Simulation summary

formula & space group & system & method & remark & result \\
\hline
polar-oriented GaN with SiO2 overlayers & - & Ga atom (bonded to 3 N at 1.92 to 1.94 Å and 1 O at 2.01 Å; bonded to the added O; 0.8 Å into the GaN from the interface at the Ga face (0001) of GaN) at a Ga dangling bond (backed by three N) with added OH (charge 0; 0.4 Å into the amorphous SiO2 from the interface at the Ga face (0001) of GaN) in a stack & r2SCAN ΔSCF on HSE06 geometries & atoms' shifts narrowly missed their lab check; one small model of the interface & XPS binding-energy shift of Ga 2p from the same atom's defect-free value 1.02 eV \\
rearranged model of OH-containing a-InGaZnO4 with HCl adsorbed at an areal density of 5.2 nm⁻² & - & removal of one surface atom as H2O(g), 1.16 nm² supercell & rev-vdW-DF2//r2SCAN+rVV10 & not checked against measurements; a rebuilt layer, which a real surface needn't reach; an upper bound; one patch of a glass that a learned potential made & E_removal (easiest site found, any ligands from the surface) 0.80 eV \\
Zn2SnO4 & P4122 & interstitial Au & HSE06 & this charge state isn't settled & dNN(Au–O) at q = +1 1.93 Å \\
β-Ga2O3 & C2/m & Gd on Ga's site, octahedral Ga site, neutral, 1e20 defects/cm³ & HSE06 (partly with r2SCAN force constants) + T-matrix and Boltzmann transport & the same calculation in r2SCAN missed its lab check; the longest shear waves are probably too slow & average phonon-defect scattering rate at 1 THz due to force-constant changes only 0.30 ns⁻¹ \\